{"formula": "short-circuited SrRuO3/PbTiO3/SrRuO3 (001) capacitor with a tetragonal P4mm film and SrO-terminated electrodes", "case": "17 cation planes thick, ending in TiO2, cubic perovskite SrRuO3 strained to fit the film, abrupt single-domain model, with Al in place of all the outermost cations at its top interface, polarized toward the top interface, reached by spontaneous reversal from the opposite polarity, at the interface that the polarization points away from", "xc": "r²SCAN+rVV10", "remark": "not checked against measurements; the film reconstructed here", "Ti(film)–O(electrode) contacts per unit interface area [per nm²]": 6.6, "shortest contact distance between film Ti and electrode O atoms [Å]": 2.29, "average contact length d_avg from titanium in the film to oxygen in the electrode [Å]": 2.29, "O(film)–Sr(electrode) contacts per unit interface area [per nm²]": 26.6, "shortest contact distance between film O and electrode Sr atoms [Å]": 2.55, "average contact length d_avg from oxygen in the film to strontium in the electrode [Å]": 2.55}